{"formula": "15R-zinc(II) sulfide", "xc": "r²SCAN", "cell length a [Å]": 3.807, "unit-cell edge length c [Å]": 46.81, "observed": "a = 3.822, c = 46.79 Å (15R, hexagonal axes)"}
{"formula": "monoclinic In2Ga3As3Sb2", "sg": "Cm, monoclinic", "case": "Te dopant on an As site (site 1 of 3), site fraction 1/9", "xc": "PBEsol", "remark": "doubtful", "energy of substitution [eV]": 0.13}
{"formula": "hexagonal Co3Ni2Ag", "sg": "P-6m2, hexagonal", "xc": "PBEsol+DMFT", "theoretical energy gap [eV]": 0.00}
{"formula": "monoclinic Cs2OsO2F4", "sg": "C2/m, monoclinic", "case": "neutral F self-interstitial, 36-site supercell", "xc": "PBEsol", "net spin magnetic moment per cell [Bohr magnetons]": 1}
{"formula": "L12 Ni3Sn", "sg": "Pm-3m", "case": "Be substituting for Ni, 1 in 24", "xc": "HSE06", "energy of substitution [eV]": -0.19}
{"formula": "cubic Mg2VO4", "sg": "Fd-3m, cubic", "case": "Mn dopant on a vanadium site, site fraction 1/4", "xc": "optPBE-vdW", "density of states within about 0.4 eV of the Fermi energy [states/eV per atom]": 0.364, "spin polarization near EF [%]": 89.13, "net spin magnetic moment per cell [Bohr magnetons]": 5.999, "largest atomic spin magnetic moment [Bohr magnetons]": 3.815}
{"formula": "cubic NbRhCu4", "sg": "F-43m, cubic", "xc": "LAK", "density of states within about 0.4 eV of the Fermi energy [states/eV per atom]": 0.358}
{"formula": "Nb4Cr4CN3", "sg": "Amm2", "case": "neutral O interstitial, 24-atom cell, from the pure elements", "xc": "PBEsol", "energy of formation [eV]": 2.07}
{"formula": "monoclinic Pt5Ni", "sg": "Pm, monoclinic", "xc": "PBEsol+SOC", "magnetic moment per atom [μB per atom]": 0.24}
{"formula": "rhombohedral NiAl6", "sg": "R-3, rhombohedral", "xc": "r²SCAN", "V/N [A^3/atom]": 14.7}
{"formula": "rhombohedral SrInB2O6", "sg": "R-3, rhombohedral", "case": "Al dopant on a B site, site fraction 1/8", "xc": "r²SCAN", "energy of substitution [eV]": -0.21}
{"formula": "monoclinic Hf2Ni2Si3", "sg": "P2_1/m, monoclinic", "case": "neutral Ni self-interstitial, pure-element reservoirs, 28-atom supercell", "xc": "MACE-MPA-0 (machine-learned potential)", "energy of formation [eV]": 1.80}
{"formula": "trigonal Hf3PtCu2Zn3", "sg": "P31m, trigonal", "case": "neutral C at an interstitial site, pure-element reservoirs, 27-atom supercell", "xc": "r²SCAN", "energy of formation [eV]": 0.04}
{"formula": "hexagonal YZrCu2Ga2", "sg": "P-6m2, hexagonal", "xc": "PBEsol", "remark": "without LO-TO splitting", "highest phonon wavenumber at q = 0 (without LO–TO splitting) [1/cm]": 237}
{"formula": "tetragonal Li2BF5", "sg": "I4_1/amd, tetragonal", "case": "neutral B-site vacancy, 32-site supercell", "xc": "r²SCAN", "remark": "doubtful: the cell, or its vacuum, may be too small for this result", "average displacement of first-nearest-neighbor atoms away from the defect site [Å]": 0.419, "maximum change in position of a host atom [Å]": 0.499}
{"formula": "tetragonal Ni2AlO4", "sg": "I4_1/amd, tetragonal", "case": "Zn dopant on an Al site, site fraction 1/4", "xc": "r²SCAN", "remark": "doubtful", "energy of substitution [eV]": 4.19}
{"formula": "MgNbRuIr", "sg": "F-43m", "xc": "r²SCAN", "theoretical energy of the lowest unoccupied state relative to the highest occupied state [eV]": 0.000}
{"formula": "tetragonal LaIr2Ga2", "sg": "P4/nmm, tetragonal", "case": "(100) face, t_film = 4.3 Å", "xc": "MS-PBEl", "density of states within about 0.2 eV of the Fermi energy [states/eV per atom]": 0.480}
{"formula": "monoclinic SrCuInSe3", "sg": "P2_1/m, monoclinic", "case": "(010) face, t_film = 8.1 Å", "xc": "HISS+SOC", "VBM depth below vacuum [eV]": 6.02}
{"formula": "orthorhombic Co3Si", "sg": "Cmcm, orthorhombic", "case": "(001) face, t_film = 7.3 Å", "xc": "HSE06", "theoretical energy gap [eV]": 0.00, "observed": "bulk Co3Si (phase not stated): band gap 0 eV (metallic, no gap)"}
{"formula": "rhombohedral Sc4RhPd2Ag", "sg": "R-3m, rhombohedral", "case": "(10-10) face, t_film = 4.0 Å", "xc": "r²SCAN+D3(BJ)", "density of states within about 0.2 eV of the Fermi energy [states/eV per atom]": 0.747}
{"formula": "tetragonal MnPd2Ga", "sg": "P4/mmm, tetragonal", "case": "neutral Mn-site vacancy, 32-site supercell", "xc": "BEEF-vdW", "density of states within about 0.4 eV of the Fermi energy [states/eV per atom]": 0.481, "spin polarization near EF [%]": -52.80, "net spin magnetic moment per cell [Bohr magnetons]": 30.48, "largest atomic spin magnetic moment [Bohr magnetons]": 3.900}
{"formula": "orthorhombic WMo11", "sg": "Immm, orthorhombic", "case": "neutral Mo-site vacancy (site 2 of 5), 24-atom supercell, W-rich conditions", "xc": "HSE06", "remark": "doubtful: it includes the strain energy of another functional's geometry", "energy of formation [eV]": 3.98}
{"formula": "monoclinic Ba4SbS2", "sg": "P2_1/m, monoclinic", "case": "neutral H at an interstitial site, pure-element reservoirs, 28-atom supercell", "xc": "LDA", "remark": "doubtful: it includes the strain energy of another functional's geometry", "energy of formation [eV]": -1.50}
{"formula": "trigonal MgZn2F6", "sg": "P-31m, trigonal", "case": "(10-10) face, t_film = 4.4 Å", "xc": "HSE06", "theoretical Eg^dir [eV]": 6.838}
{"formula": "HfTi7Zn4N4", "sg": "C2/m", "case": "close pair", "xc": "HSE06", "density of states within about 0.4 eV of the Fermi energy [states/eV per atom]": 0.341}
{"formula": "tetragonal AgCuAl", "sg": "I4mm, tetragonal", "case": "(100) face, t_film = 4.7 Å", "xc": "LDA", "theoretical energy gap [eV]": 0.00}
{"formula": "orthorhombic SrMg2WN4", "sg": "Pmn2_1, orthorhombic", "case": "neutral N-site vacancy (3-fold site), pure-element reservoirs, 32-atom supercell", "xc": "PET-OMat-S (machine-learned potential)", "remark": "doubtful: a label or description may not fit the structure that was computed", "energy of formation [eV]": 3.06}
{"formula": "monoclinic LaZr2NbO8", "sg": "C2, monoclinic", "case": "neutral O-site vacancy (3-fold site), 24-site supercell", "xc": "TM", "theoretical widest DOS gap near the Fermi level EF [eV]": 2.385, "theoretical energy of the lowest unoccupied state relative to the highest occupied state [eV]": 0.274}
{"formula": "orthorhombic CdHg3S4", "sg": "Amm2, orthorhombic", "xc": "CAM-B3LYP", "remark": "doubtful: it includes the strain energy of another functional's geometry", "ΔH_mix relative to HgS (P42/mnm) and CdS (P42/mnm) [meV/atom]": 1.542}
{"formula": "Nb3Si2", "sg": "P4/mbm", "case": "Au substituting for Si, 1 in 12", "xc": "r²SCAN+rVV10", "density of states within about 0.4 eV of the Fermi energy [states/eV per atom]": 0.475}
{"formula": "tetragonal MgAg2SiSe4", "sg": "I-42m, tetragonal", "xc": "r²SCAN50", "theoretical widest DOS gap near the Fermi level EF [eV]": 4.285, "theoretical energy of the lowest unoccupied state relative to the highest occupied state [eV]": 4.285}